Crystal  Symmetry  Case  Theory  Remark  Result  experimental value
ordered Hf0.5Zr0.5Si  P21/m  -  DFT (PBE)  -  lattice constant a 5.286 Å; cell length b 3.800 Å; cell parameter along the c axis 6.960 Å; mass density 7.741 g/cm³; nearest-neighbor distance averaged over all atoms 2.603 Å; ∠(a, c) of the conventional cell 90.14 °  -
ordered PtSe1.75Te0.25  -  Sb at the Se position (site 6 of 7) in a sheet, Sb doping level: 14.3%  DFT (PBEsol)  -  theoretical energy of the lowest unoccupied state relative to the highest occupied state 0.000 eV  -
Ti4Pt4Sn3Pb  P-43m  -  DFT (PBE)  doubtful: it includes the strain energy of another functional's geometry  formation energy -0.68 eV atom⁻¹  -
CoNiSi4  C2/m  -  DFT (PBE)  -  density of states within about 0.4 eV of the Fermi energy 0.215 states/eV per atom  -
AuCuFe2Bi2  -  thin film exposing the (001) face, thickness ≈ 8 Å, Sb substituted for the outermost Bi  DFT (PBEsol)  -  work function φ 4.23 eV  -
ilmenite nickel(II) titanate  R-3  Fe at the Ni position, Fe doping level: 12.5%  DFT (PBEsol)  not the ground state  total spin moment ms of the cell 18 μB; maximum site-projected spin moment 3.525 μB  -
HfZrS3Se  Cm  sheet, 1 layer  PBE+D3(BJ)  -  nearest-neighbor distance averaged over all atoms 2.567 Å; distance between the outermost atomic planes 3.083 Å; lattice constant a 3.661 Å; cell length b 6.328 Å  -
InGa2Al2P5  Imm2  -  DFT (PBEsol)  -  lattice constant a 3.910 Å; cell length b 3.914 Å; cell parameter along the c axis 27.73 Å; mass density 3.623 g/cm³; nearest-neighbor distance averaged over all atoms 2.383 Å; separation of the closest pair of atoms 2.362 Å  -
ordered Ga0.5Al1.5O3  Cm  neutral Al monovacancy (site 1 of 3), 30-atom supercell  DFT (PBE)  -  total spin moment ms of the cell 2.999 μB; maximum site-projected spin moment 0.629 μB  -
SbNbTe4  P2/m  Mo at the Nb position, 1 in every 4 substituted  DFT (PBEsol)  -  substitution energy E_sub 0.99 eV  -
NiSi (nickel monosilicide)  Pmmn  (010) face, slab thickness = 11.4 Å  PET-OMat-S (machine-learned potential)  -  specific surface energy 1.66 J/m²  -
MgPtMnO4  Imma  -  PET-OMat-S (machine-learned potential)  -  cell volume per atom 12.0 Å³ per atom  -
ordered Ga2.5Al0.5N2P  P3m1  O at the N position (site 4 of 4), O doping level: 8.33%  DFT (PBE)  -  density of states within about 0.4 eV of the Fermi energy 0.087 states/eV per atom  -
InGa2Al3N6  P3m1  S at the N position (site 6 of 6), 1 in every 18 substituted  DFT (PBE)  doubtful  total spin moment ms of the cell 0.125 μB; maximum site-projected spin moment 0.007 μB  -
La2CuO4 (lanthanum cuprate)  Fmmm  -  revTPSS  -  density of states within about 0.4 eV of the Fermi energy 0.152 states/eV per atom  -
ScAlO3 (scandium aluminate)  R3c  -  rigid-ion Morse (force field)  without LO-TO splitting  highest phonon wavenumber at q = 0 (without LO–TO splitting) 827 cm^-1  -
TaNb2W4Al  P4/mmm  neutral Ta-on-W antisite, 32-atom cell, from the pure elements  r2SCAN meta-GGA  -  formation energy E_f -0.24 eV  -
alpha-tin monoxide  P4/nmm  +1.2% biaxial strain in the (001) plane  r²SCAN+rVV10  -  density of states within about 0.4 eV of the Fermi energy 0.020 states/eV per atom  -
Na4TlCl4Br  R-3m  (11-20) face, slab thickness = 8.1 Å  PET-OMAD-S (machine-learned potential)  -  specific surface energy 0.28 J/m²  -
tetrataenite (NiFe)  -  -  DFT (PBE)  -  density of states within about 0.2 eV of the Fermi energy 0.617 states/eV per atom; mean Fermi velocity ⟨vF⟩ 4.572 10⁵ m/s; spin polarization around the Fermi energy -31.32 %; maximum site-projected spin moment 2.551 μB  Fe0.5Ni0.5 (alloy, Fm-3m): ordered moment 2.54 μB (single crystal, for Fe, 300 K, disordered, neutron scattering)
L10 NiPt  -  -  PET-OMat-S (machine-learned potential)  -  cell volume per atom 13.3 Å³ per atom  -
pyrite-type palladium diselenide  -  (001) face, slab thickness = 12.5 Å  optB86b-vdW  -  density of states within about 0.2 eV of the Fermi energy 0.462 states/eV per atom  -
Ga6N5As  P3m1  Sn at the Ga position (site 2 of 6), Sn doping level: 16.7%  DFT (PBEsol)  -  lattice constant a 3.291 Å; cell parameter along the c axis 17.74 Å; mean dopant–neighbour distance over the 4 closest atoms 2.348 Å; ΔV_atom/V_atom 7.644 %  -
CoNi  R-3m  -  r2SCAN meta-GGA  -  lattice constant a 2.450 Å; cell parameter along the c axis 12.21 Å  -